Simulation summary

Within r2SCAN meta-GGA, LaNiNb2O7Cl (P4/mmm) is found to have a lattice constant a of 3.851 Å, a lattice constant c of 11.88 Å, a density of 5.004 g/cm³ and a mean distance to the nearest neighbour of 2.048 Å.
Within TASK, Hg3Be2S5 (R3m) (-3% strain along [0001], no Poisson relaxation) is found to have a calculated smallest direct gap of 1.158 eV.